Migration of the F interstitial in HfB2 (P6/mmm, No. 191) (at the energy maximum along the (001) in-plane migration path, 2 Hf and 4 B around F) was studied in r²SCAN, where its shortest F-Hf distance equals 1.90 Å, its shortest F-B distance equals 2.19 Å, its distance of F from the nearest ideal Hf site equals 1.57 Å and its length of F's hop equals 1.81 Å.